Simulation summary

According to r²SCAN ΔSCF on r²SCAN+rVV10 geometries, a C atom (in C5H5; bonded to H and 2 C, and to Ru of the surface; C-C 1.43 to 1.47 Å, C-surface Ru 2.24 Å; one of 3 alike) of the adsorbed product of the step RuCp2 → Ru(C5H5)* + C5H5* on Ru(0001)-p(2×2)-O (θ = 1/4, hcp sites) (surface coverage 0.99 nm⁻²) (remark: not checked against measurements; the product may have lower forms) has a binding-energy shift ΔEB of the C 1s level from that of C bound to H, 2 C and Ru in gaseous Cp2Ru after addition of the adsorbate-free surface's work function φ of -0.89 eV, an initial-state part of the C 1s shift (relative to C bonded to H, 2 C and Ru in gaseous RuCp2, after adding the adsorbate-free surface's work function) of 1.59 eV and a final-state (screening) part of the C 1s shift (relative to C bonded to H, 2 C and Ru in gaseous RuCp2, after adding the adsorbate-free surface's work function) of -2.48 eV.
At the PBEsol ΔSCF on r²SCAN+rVV10 geometries level, a C atom (in CH3; bonded to 3 H, and to Al of the surface) of reacted GaMe3 (split into C2H6Ga (on F) and CH3 (on Al)) on am-Al2O3 with a surface F concentration of 7.2 at./nm² (surface coverage 0.90 nm⁻²) (remark: not checked against measurements; one small patch, and a learned potential made the glass; the surface is metastable, as it has a lower form; other products may be lower) shows a ΔEB(C 1s) relative to gas-phase TMGa (C bound to 3 H and Ga) of 0.19 eV.
At the r²SCAN ΔSCF on r²SCAN+rVV10 geometries level, a C atom (in C5H9N2, which has no bond to the surface; bonded to H and 2 N) of reacted 1,3-dimethylimidazol-2-ylidene (turned into C5H9N2 (with H from the slab, with no bond to the surface)) on α-cristobalite SiO2(101) with 4.9 single silanols per nm² (coverage 0.61 per nm²) (remark: not checked against measurements; other products may be lower) shows a core-level C 1s binding-energy shift (relative to C bonded to 2 N in gaseous IMe) of 2.94 eV, an initial-state part of the C 1s shift (relative to C bonded to 2 N in gaseous IMe) of 3.54 eV and a final-state (screening) part of the C 1s shift (relative to C bonded to 2 N in gaseous IMe) of -0.60 eV.
At the PBEsol ΔSCF on r²SCAN+rVV10 geometries level, a C atom (in a molecule with no bond to the surface; bonded to 3 H and O) of intact adsorbed MeOH on Si(100)-(2×1) slab with one OH at the same end of every dimer in a row and one H at the opposite end (surface coverage 0.85 nm⁻²) (remark: not checked against measurements) shows a binding-energy shift of the C 1s XPS peak relative to C attached to 3 H and one O in gaseous methyl alcohol of -1.70 eV.
According to PBEsol ΔSCF on r²SCAN+rVV10 geometries, a C atom (in C3H9Si; bonded to 3 H and Si; one of 3 alike) of the adsorbed product of the step N-H* + SiMe3(NMe2) → N-SiMe3* + HNMe2 on β-Si3N4 (10-10) with surface densities of 4.5 nm⁻² for NH2 and 4.5 nm⁻² for NH (surface coverage 0.76 nm⁻²) (remark: not checked against measurements; the product may have lower forms) has a binding-energy offset of the C 1s XPS peak from that of C bonded to 3 H and one Si in gas-phase N-(trimethylsilyl)dimethylamine of -1.12 eV.
At the PBEsol ΔSCF on r²SCAN+rVV10 geometries level, a C atom (in C5H7O2; bonded to H and 2 C) of reacted acetylacetone (enol) (split into C5H7O2 (on Hf) and H (on O)) on (-111)-oriented monoclinic HfO2 after surface hydroxylation (2.3 × 10¹⁴ terminal and 2.3 × 10¹⁴ bridging OH groups/cm²) (surface coverage 0.76 nm⁻²) (remark: not checked against measurements; other products may be lower) shows a ΔBE(C 1s) vs. C bonded to H and 2 C in Hacac(g) of -0.66 eV.
At the RPBE ΔSCF on r²SCAN+rVV10 geometries level, a C atom (bonded to 3 H and Si, and to Mo of the surface; one of 2 alike) of intact adsorbed SiMe3(NHSiMe3) on Mo(110) (clean surface) (surface coverage 0.89 nm⁻²) (remark: not checked against measurements) shows a core-level C 1s binding-energy shift (relative to C bonded to 3 H and Si in gaseous SiMe3(NHSiMe3), after adding the adsorbate-free surface's work function) of -1.08 eV.
According to r²SCAN ΔSCF on r²SCAN+rVV10 geometries, a C atom (bonded to H, 2 C and Mg; one of 4 alike) of intact adsorbed MgCp2 on bare RuAl(110) (coverage 1.00 per nm²) (remark: not checked against measurements; partly dissociated, with a bond stretched by over 18%; at best metastable, as a reacted form is lower) has a core-level C 1s binding-energy shift (relative to C bonded to H, 2 C and Mg in gaseous MgCp2, after adding the adsorbate-free surface's work function) of -1.14 eV, an initial-state part of the C 1s shift (relative to C bonded to H, 2 C and Mg in gaseous MgCp2, after adding the adsorbate-free surface's work function) of 1.20 eV and a final-state (screening) part of the C 1s shift (relative to C bonded to H, 2 C and Mg in gaseous MgCp2, after adding the adsorbate-free surface's work function) of -2.34 eV.